Simulation summary

formula; system; theory; remark; result
complex of Ta(C2H5)(CH3O)4 with Zn(C2H5)(CH3O) formed when Ta(CH3O)5 and Zn(C2H5)2 exchange ligands in the gas phase; in the singlet electronic state; ωB97X-D3(BJ); -; "ΔS with respect to the free reactants at 298 K and 1 bar -210.2 J/(mol K); O···Zn separation in the shorter of the additional bonds joining the reactants 2.08 Å; Mayer BO (O-Zn, shorter additional reactant–reactant bond) 0.29; oxygen–zinc interatomic distance (longer additional reactant–reactant bond) 2.10 Å; O-Zn Mayer bond index for the longer of the additional bonds between the reactant fragments 0.28; sum of Hirshfeld charges on the atoms of the first reactant -0.02 e"
product complex of the gas-phase ligand exchange MoCp2Cl2 + Al(CH3)3 → Mo(CH3)Cp2Cl + Al(CH3)2Cl; in the singlet electronic state; ωB97X-D3(BJ); spin-contaminated; "ΔS with respect to the free reactants at 298 K and 1 bar -207.4 J/(mol K); chlorine–aluminum interatomic distance for the additional bond joining the reactants 2.34 Å; Cl-Al Mayer bond order (extra bond between the reactants) 0.57; sum of Hirshfeld charges on the atoms of the first reactant 0.26 e"
reactant complex of the gas-phase abstraction Ir(EtCp)(CO)2 + H → Ir(cyclo[C(CH2CH2)CHCHCHCH])(CO)2 + H2; multiplicity: doublet; ωB97X-D3(BJ); -; "ΔS with respect to the free reactants at 298 K and 1 bar -95.8 J/(mol K); iridium–hydrogen interatomic distance for the additional bond joining the reactants 1.59 Å; Ir-H Mayer bond order (extra bond between the reactants) 0.85; sum of Hirshfeld charges on the atoms of the first reactant 0.04 e; sum of atomic spin populations over the first reactant 1.00"
intermediate structure in the gas-phase conversion of Mo(CH2CHCHCH2)2 and H2 into MoH2(CH2CHCHCH2)2 by oxidative addition; triplet spin state, new bonds formed and old bonds not yet broken; ωB97X-D3(BJ); -; "ΔS with respect to the free reactants at 298 K and 1 bar -103.7 J/(mol K); sum of Hirshfeld charges on the atoms of the first reactant -0.06 e; sum of atomic spin populations over the first reactant 1.92"
the product complex of the gas-phase protolysis Rh(acac)(cod) + HN(CH3)2 → Rh(N(CH3)2)(cod) + Hacac; "singlet; Hacac: acetylacetone (enol), acac: acetylacetonate, cod: 1,5-cyclooctadiene"; ωB97X-D3(BJ); -; "ΔS with respect to the free reactants at 298 K and 1 bar -170.7 J/(mol K); sum of Hirshfeld charges on the atoms of the first reactant 0.18 e"
product complex formed when MoF6 is protonolyzed by CH3C(O)OH in the gas phase to Mo(CH3C(O)O)F5 and HF; in the singlet electronic state; ωB97X-D3(BJ); -; "ΔS with respect to the free reactants at 298 K and 1 bar -152.5 J/(mol K); sum of Hirshfeld charges on the atoms of the first reactant -0.09 e"
the product complex of the gas-phase protolysis Hf(N(CH3)2)4 + N2H4 → Hf(N(CH3)2)3(NH2NH) + HN(CH3)2; singlet; ωB97X-D3(BJ); -; "ΔS with respect to the free reactants at 298 K and 1 bar -192.4 J/(mol K); sum of Hirshfeld charges on the atoms of the first reactant -0.01 e"
pre-reactive complex of the abstraction Ga(CH3)3 + F → Ga(CH2)(CH3)2 + HF in the gas phase; multiplicity: doublet; ωB97X-D3(BJ); -; "ΔS with respect to the free reactants at 298 K and 1 bar -97.3 J/(mol K); gallium–fluorine interatomic distance for the additional bond joining the reactants 1.79 Å; Ga-F Mayer bond order (extra bond between the reactants) 0.90; sum of Hirshfeld charges on the atoms of the first reactant 0.35 e; sum of atomic spin populations over the first reactant 0.99"